Calculated properties

Ac2SF4 [R-3m, No. 166] by r2SCAN meta-GGA -> hole effective mass m_h* in the (001) plane 1.5 m₀
YZr3Zn4 [R-3m] by r2SCAN meta-GGA (remark: metallic, and in good metals electrons carry most of the heat) -> Pugh ratio (K/G) 2.30, longitudinal acoustic velocity 4.80 km/s, transverse acoustic velocity 2.52 km/s, average acoustic velocity 2.82 km/s, Θ_D 313 K, minimum lattice thermal conductivity 0.76 W/m·K
Li5PuO6 [C2/m, No. 12] by r2SCAN meta-GGA -> μ_0M_s 0.10 T
Y2Fe4RhB4 [Fmmm, No. 69] by r2SCAN meta-GGA -> mean atomic volume 12.1 Å³/atom